compound, space group, system, theory, remark, DOS near E_F (about ±0.2 eV) [states/eV per atom], mean magnitude of the group velocity on the Fermi surface [10⁵ m/s]
L12 TiPd₃, #221, uniaxial [111] strain of -3%, PBEsol, "doubtful: the average over energy may be far from the value at the Fermi level itself, and can even change the other way", 0.539, 2.171